compound	space group	case	functional	remark	result
WMo2C3	P-6m2	-2% uniaxial strain along [1-100]	DFT-r2SCAN	-	mean density of states in a window of roughly ±0.2 eV centred on E_F 0.179 states/eV per atom; elastic strain energy 7.960 meV per atom; uniaxial stress (tension positive) -12.34 GPa
YNbCoAu	#38	+1.5% [001] uniaxial strain	WC	-	mean density of states in a window of roughly ±0.2 eV centred on E_F 0.530 states/eV per atom; average v_F 3.458 10⁵ m/s
CoPd2Si6	#139	-	SCAN	-	mean density of states in a window of roughly ±0.2 eV centred on E_F 0.217 states/eV per atom
HfCoCuAl	#25	-	DFT (LDA)	-	mean density of states in a window of roughly ±0.2 eV centred on E_F 0.691 states/eV per atom; average v_F 3.671 10⁵ m/s
PbSi3C2Ge2	#25	-	DFT-PBEsol	-	mean density of states in a window of roughly ±0.2 eV centred on E_F 0.190 states/eV per atom
TiCrCN	P4/mmm	on the lattice of TiHfCN	DFT-PBE	doubtful	mean density of states in a window of roughly ±0.2 eV centred on E_F 0.364 states/eV per atom; spin polarisation in the vicinity of the Fermi level 56.82 %
Ti3Se5Te	#156	in the unit cell of Hf3Se5Te	r2SCAN+rVV10	doubtful	mean density of states in a window of roughly ±0.2 eV centred on E_F 0.158 states/eV per atom
In2Pd3Ge	#166	in the unit cell of Ca2Pd3Ge	DFT-PBEsol	-	mean density of states in a window of roughly ±0.2 eV centred on E_F 0.547 states/eV per atom
PtSeTe	-	ultrathin sheet, biaxial in-plane strain ε = +1%	PBE+SOC	-	mean density of states in a window of roughly ±0.2 eV centred on E_F 0.335 states/eV per atom
NbVN2	#123	-	DFT-r2SCAN	-	mean density of states in a window of roughly ±0.2 eV centred on E_F 0.479 states/eV per atom; average v_F 5.163 10⁵ m/s
ordered AgGa0.5Al1.5	#47	P = 3 GPa	DFT-PBE	-	mean density of states in a window of roughly ±0.2 eV centred on E_F 0.385 states/eV per atom
LiScTa	#194	-	DFT-r2SCAN	-	mean density of states in a window of roughly ±0.2 eV centred on E_F 1.237 states/eV per atom
HfPtSi2	Pmma	-	DFT-r2SCAN	-	mean density of states in a window of roughly ±0.2 eV centred on E_F 0.431 states/eV per atom
CuIn2Te4	#82	biaxially strained by +1% in the (100) plane	DFT-PBE	-	mean density of states in a window of roughly ±0.2 eV centred on E_F 0.530 states/eV per atom
La2ZnNbO6	#123	-	DFT-PBEsol	-	mean density of states in a window of roughly ±0.2 eV centred on E_F 0.378 states/eV per atom
Ti2NbN3	#164	biaxially strained by +1.2% in the (0001) plane	DFT-PBE	-	mean density of states in a window of roughly ±0.2 eV centred on E_F 0.485 states/eV per atom; ⟨σ_∥⟩ (tension positive) 4.977 GPa
beta-ThNi2P2	-	-	DFT-PBEsol	-	mean density of states in a window of roughly ±0.2 eV centred on E_F 0.452 states/eV per atom; G_VRH 80.08 GPa; VRH-averaged elastic modulus E 209.0 GPa; c11 264.9 GPa; c12 131.0 GPa; c13 133.9 GPa
InBNAs	#156	in the unit cell of InBNP	rev-vdW-DF2	-	mean density of states in a window of roughly ±0.2 eV centred on E_F 0.409 states/eV per atom
FeNbTe3	#11	FM state	DFT-PBE	-	mean density of states in a window of roughly ±0.2 eV centred on E_F 0.465 states/eV per atom; spin polarisation in the vicinity of the Fermi level -0.84 %; highest spin moment of any atom 2.207 μ_B
L12 Pt3Sn	#221	P = 2 GPa	DFT-PBE	-	mean density of states in a window of roughly ±0.2 eV centred on E_F 0.296 states/eV per atom; average v_F 3.027 10⁵ m/s; Drude plasma energy ħω_p averaged over directions 2.264 eV; orientation-averaged ρλ product 31.78 10⁻¹⁶ Ω m²
ordered Hf0.5Zr0.5C	#123	-	rev-vdW-DF2	-	mean density of states in a window of roughly ±0.2 eV centred on E_F 0.138 states/eV per atom
LiCaMg2	#123	biaxially strained by +2.4% in the (001) plane	PBE+D3(BJ)	-	mean density of states in a window of roughly ±0.2 eV centred on E_F 0.549 states/eV per atom; ⟨σ_∥⟩ (tension positive) 1.086 GPa
BaCuGaP2	#119	-	TPSS	doubtful	mean density of states in a window of roughly ±0.2 eV centred on E_F 0.098 states/eV per atom
NbZrO4	#115	-	rSCAN	-	mean density of states in a window of roughly ±0.2 eV centred on E_F 0.645 states/eV per atom